Simulation summary

We ran r2SCAN meta-GGA on LaTiC (Pmmn) (on the lattice of LaScC) and found that its room-temperature resistivity is 118.0 μΩ cm. When tetragonal InLaO (P4/nmm) is calculated with HSE06 hybrid DFT (remark: doubtful), the average DOS within approximately ±0.2 eV of the Fermi level is 0.440 states/eV per atom. When MgPb2SnSe2S2 (P2/m) is calculated with HSE06 hybrid DFT (remark: doubtful: the cell and its end members may not have kept one structure), the enthalpy of mixing ΔH_mix from the P2/m end members MgPb₂SnS₄ and MgPb₂SnSe₄ is 18.46 meV atom⁻¹. When tetragonal CuCaO₂ (P4/mmm) (-1.5% uniaxial strain along [110]) is calculated with rMS-RPBEl, the average DOS within approximately ±0.2 eV of the Fermi level is 0.172 states/eV per atom, the mean carrier speed at the Fermi energy is 6.901 10⁵ m/s, the strain energy per atom is 2.947 meV atom⁻¹ and the σ_uniaxial (tensile > 0) is -4.637 GPa. When tetragonal In₂CuSrGe (I4mm) is calculated with r2SCAN meta-GGA, the room-temperature resistivity is 13.6 μΩ cm. When B11 AgTi (+0.8% uniaxial strain along [110]) is calculated with DFT (PBEsol), the average DOS within approximately ±0.2 eV of the Fermi level is 0.449 states/eV per atom, the mean carrier speed at the Fermi energy is 3.969 10⁵ m/s, the strain energy per atom is 0.261 meV atom⁻¹ and the σ_uniaxial (tensile > 0) is 0.626 GPa. When rhombohedral SnPd₂La (R3̄m) is calculated with SCAN+rVV10, the enthalpy of formation is -0.90 eV atom⁻¹. We ran G0W0+BSE on rhombohedral TaLi₇O₆ (R3) (+2.4% uniaxial strain along [0001], other dimensions held) and found that its binding energy of the lowest zero-momentum exciton is 1.929 eV, its EX (lowest bright state) is 5.260 eV and its n at 589 nm including e–h interaction is 1.902. We ran r2SCAN+rVV10 on tetragonal SnSrN (P4/nmm) and found that its average volume per atom is 21.0 Å3/atom. We ran MACE-MPA-0 (machine-learned potential) on orthorhombic ordered In₀.₂₅Ga₀.₇₅Sb₀.₇₅As₀.₂₅ (Pmm2) (-0.75% uniaxial strain along [100]) and found that its lowest q = 0 optical phonon frequency ν_opt (minus sign if imaginary) is 42.37 cm^-1. When cubic titanium trialuminide (+4.5% shear strain between [110] and [001]) is calculated with EAM (force field), the strain energy per atom is 7.615 meV atom⁻¹ and the shear stress σs is 3.248 GPa. We ran r2SCAN+rVV10 on orthorhombic manganese(II) metasilicate (MnSiO₃) (Pmma) (remark: not the ground state) and found that its lowest q = 0 optical phonon frequency ν_opt (minus sign if imaginary) is -68.81 cm^-1. When tetragonal ZnCu₂V (P4/mmm) is calculated with SCAN, the average volume per atom is 12.2 Å3/atom. When CdPb3SeTe3 (R3m) is calculated with r2SCAN meta-GGA, the theoretical density is 7.831 g/cm^3, the mean nearest-neighbor separation is 3.122 Å, the lattice constant a is 4.479 Å, the c is 43.78 Å and the mean Cd-site bond distance (CN = 6) is 3.070 Å. We ran r2SCAN meta-GGA on rhombohedral magnesium hexafluorostannate (MgSnF₆) (R3̄) and found that its enthalpy of formation is -3.17 eV atom⁻¹. We ran DFT-LDA on Cd5SSe3Te (R3m) (+1.2% uniaxial strain along [11-20]) and found that its strain energy per atom is 0.457 meV atom⁻¹ and its σ_uniaxial (tensile > 0) is 0.455 GPa. When Ni2AuAg (Fm-3m) (on the lattice of Ni2AuSn) is calculated with DFT-LDA, the average DOS within approximately ±0.2 eV of the Fermi level is 1.510 states/eV per atom, the mean carrier speed at the Fermi energy is 1.762 10⁵ m/s, the spin polarisation in the vicinity of the Fermi level is -40.08 % and the max. atomic spin moment ms is 0.189 μ_B. When cubic BiRuNb (F4̄3m) is calculated with r2SCANh, the calculated band gap is 1.15 eV. When Ag2Sb2Se3S3 (Cm) is calculated with BLYP, the calculated band gap is 0.00 eV. When Sc4Nb3Se (Cmmm) is calculated with rev-vdW-DF2, the enthalpy of formation is 0.15 eV atom⁻¹. We ran r2SCAN meta-GGA on Zr3Cu2 (I4/mmm) and found that its average volume per atom is 18.5 Å3/atom. We ran r2SCAN meta-GGA on orthorhombic ordered In₀.₂₅Ga₀.₇₅P₀.₇₅As₀.₂₅ (Amm2) (-0.5% uniaxial strain along [001]) and found that its average volume per atom is 22.2 Å3/atom. When Sn2AsSe (R-3m) (on the lattice of Sn2AsTe) is calculated with DFT (PBEsol) (remark: doubtful), the mean carrier speed at the Fermi energy is 6.282 10⁵ m/s. We ran TM on V3Fe (Pm-3n) (-1.5% biaxial strain in the (001) plane) and found that its average volume per atom is 12.1 Å3/atom. When monoclinic HfRb₂Cl₂I₄ (C2/m) is calculated with vdW-DF-cx, the enthalpy of formation is -1.85 eV atom⁻¹. When rhombohedral SnInCuBa (R3m) (on the lattice of BaPdInSn) is calculated with DFT (PBEsol), the in-plane ρλ product is 22.75 10⁻¹⁶ Ω m² and the ρ0λ along c is 49.24 10⁻¹⁶ Ω m². We ran HSE06 hybrid DFT on rhombohedral CsIBr₆ (R3̄m) (on the lattice of CsICl6) and found that its calculated smallest direct gap is 1.619 eV. When cubic ordered PdAl₁.₇₅In₀.₂₅ (P4̄3m) is calculated with r2SCAN meta-GGA, the theoretical density is 5.691 g/cm^3, the mean nearest-neighbor separation is 2.557 Å, the lattice constant a is 5.970 Å, the average distance between Al and its 4 nearest neighbours is 2.574 Å and the average distance between In and its 4 nearest neighbours is 2.673 Å. We ran MACE-MPA-0 (machine-learned potential) on trigonal BaLi₂O₂ (P3̄m1) and found that its average volume per atom is 14.1 Å3/atom. We ran DFT (PBEsol) on Ti3MoN4 (P-6m2) (remark: without LO-TO splitting) and found that its highest phonon wavenumber at q = 0 (without LO–TO splitting) is 596 cm^-1. In the lab, Sb2S3 (stibnite, Pnma) shows a band gap of 1.72 eV. We ran HSE06+D3(BJ) on Sb2S3 (P21/c) and found that its calculated band gap is 2.29 eV. We ran DFT (PBEsol) on orthorhombic PtTe (Cmcm) and found that its room-temperature resistivity is 11.6 μΩ cm.